Calculated properties

formula & symmetry & method & result \\
\hline
In2GaAlP4 & Amm2 & r²SCAN+D4 & theoretical smallest direct gap 1.510 eV \\
Ga3AlN2P2 & Amm2 & MS1 & volume per atom 15.4 Å³/atom \\